Computed values

Cs₄HgP₂(11-20) (R-3m, #166), film thickness 9.2 Å | vdW-DF3-opt2 (remark: doubtful: it includes the strain energy of another functional's geometry) | surface energy σ 0.3 J m⁻²
Al₃Ga₃NP₃As₂ (Pm, #6) | r²SCAN | volume per atom 19 A^3/atom
LuIn₈As₉ (Cm, #8), short dopant–dopant distance | rev-vdW-DF2 | computed occupied-unoccupied gap 0.023 eV
Sr₂NiGe₂(0 1 0) (C2/m, #12), film thickness 8.6 Å | r²SCAN+SOC (remark: doubtful: it includes the strain energy of another functional's geometry) | surface energy σ 0.9 J m⁻²
Sc6AsS5 (C2/m) | r²SCAN+rVV10 (remark: doubtful: it includes the strain energy of another functional's geometry) | E_f -2.1 eV per atom
Ga₃Al₃N₅P (Cm, #8), neutral vacancy on the N sublattice (site 4 of 5), relative to the pure elements, supercell of 36 atoms | r²SCAN | defect formation enthalpy ΔH_f 4.9 eV
Ca2IrAuIn4 (Pm) | HSE06 | volume per atom 23 A^3/atom
ordered In₀.₂₅Ga₀.₂₅Al₀.₅P (P-4m2, #115), neutral vacancy on the In sublattice, relative to the pure elements, supercell of 32 atoms | SevenNet-l3i5 (machine-learned potential) | defect formation enthalpy ΔH_f 3.5 eV
ordered Ti₅Ge₁.₅Si₁.₅ (Amm2, #38), Sb incorporated on the Si sublattice (site 2 of 2), site fraction 1/6 | HISS | D(E) averaged from about 0.4 eV below to about 0.4 eV above E_F 0.403 states/eV per atom
LaPdRh₃Hg (R3m, #160) | r²SCAN | E_f -0.4 eV per atom
Ni3GeSi2 (P21/m), neutral Ge-on-Ni antisite (next to 1 Ge, 4 Ni and 5 Si), 24-atom cell, from the pure elements | PBEsol | defect formation enthalpy ΔH_f 3.6 eV
NdScGe(1 0 0) (I4/mmm, #139), film thickness 6.4 Å | SevenNet-0 (machine-learned potential) | surface energy σ 1.0 J m⁻²
TiIrSi (P-6m2, #187) | PET-MAD-S 1.6 (machine-learned potential) | elastic modulus C44 64.38 GPa | Poisson's ratio (Voigt–Reuss–Hill average) 0.312 | polycrystalline longitudinal elastic wave velocity v_l 5.215 km/s | transverse acoustic velocity v_T in polycrystalline form 2.726 km/s | Debye temperature (elastic) 373.1 K
Fe2Ir5Ni2 (C2/m), (100) surface, 10.5 Å film | r²SCAN (remark: not the ground state) | average nearest-neighbor distance ⟨d_NN⟩ 2.562 Å | film thickness (nucleus to nucleus) 9.690 Å | closest atom–atom distance 2.524 Å
Nb4VSi3 (C2/c) | PBEsol | D(E) averaged from about 0.4 eV below to about 0.4 eV above E_F 0.609 states/eV per atom
MoO₂Cl₂ (Pmc2₁, #26), nanosheet, 2 layers thick | HISS+SOC | computed smallest direct gap 3.730 eV
SrMg₆AlIn (P4mm, #99) | r²SCAN+SOC (remark: doubtful: it includes the strain energy of another functional's geometry) | formation energy referenced to the P4/mmm phases of SrMg₆Al₂ and SrMg₆In₂ -0.791 meV/atom
Fe₇Co(1 1 0) (Fmmm, #69), film thickness 5.9 Å | PBEsol (remark: doubtful) | computed band gap 0.0 eV
AlBNP (R3m), neutral P vacancy, 64-atom cell, from the pure elements | r²SCAN+D3(BJ) | defect formation enthalpy ΔH_f 5.1 eV
Ta₃Mo, slab cut parallel to the (001) plane, ~11 Å thick ({332} of the parent cubic lattice), outermost Ta replaced by W | HISS | D(E) averaged from about 0.2 eV below to about 0.2 eV above E_F 0.586 states/eV per atom
Ag₂Cu₄Al(11-20) (R3m, #160), film thickness 5.5 Å | r²SCAN+D3(BJ)-ATM (remark: doubtful: it includes the strain energy of another functional's geometry) | surface energy σ 1.5 J m⁻²
SnPtSe₄ (C2/m, #12), nanosheet, 3 layers thick | r²SCAN+rVV10 | electron affinity χ 5.0 eV
InNiO₃(1 0 0) (Pnma, #62), film thickness 10.6 Å | PBEsol | D(E) averaged from about 0.2 eV below to about 0.2 eV above E_F 0.351 states/eV per atom | DOS spin polarization near E_F -18.52 %
ZrPd₃Ge₃Si (Pm, #6), neutral vacancy on the Ge sublattice (next to 4 Ge, 5 Pd and 1 Zr), relative to the pure elements, supercell of 32 atoms | PET-MAD-S 1.6 (machine-learned potential) (remark: doubtful: it relaxed to a cell whose proportions differ from the given one's by over 8%) | defect formation enthalpy ΔH_f 0.4 eV
Hf₃N₄(0 0 1) (C2/m, #12), film thickness 16.2 Å | HSE06 | electron affinity χ 3.8 eV
Lu₂GeSiO₇ (Cm, #8), Sn incorporated on the Si sublattice, site fraction 1/4 | r²SCAN+rVV10 | computed largest E_g near the Fermi energy 4.391 eV | computed occupied-unoccupied gap 4.391 eV
RhAs(1 0 0) (Pnma, #62), film thickness 5.6 Å | WC | D(E) averaged from about 0.2 eV below to about 0.2 eV above E_F 0.846 states/eV per atom
Cu2CdGeS2Se2 (C2) | r²SCAN | computed largest E_g near the Fermi energy 0.444 eV | computed occupied-unoccupied gap 0.444 eV
TiFeIrGa (F-43m, #216) | PBEsol | bulk elastic modulus 237 GPa
La2Zn2CdGa2 (C2/m) | BEEF-vdW (remark: doubtful: it includes the strain energy of another functional's geometry) | E_f -0.5 eV per atom
Ir₅Ge₇ (I4mm, #107), neutral vacancy on the Ge sublattice (5-fold site), in the germanium-rich limit, using a cell of 36 atoms | HSE06 (remark: doubtful: it includes the strain energy of another functional's geometry) | defect formation enthalpy ΔH_f 2.5 eV
MgLa₂NbO₆ (R-3, #148), N incorporated on the O sublattice, site fraction 1/18 | r²SCAN | D(E) averaged from about 0.4 eV below to about 0.4 eV above E_F 0.220 states/eV per atom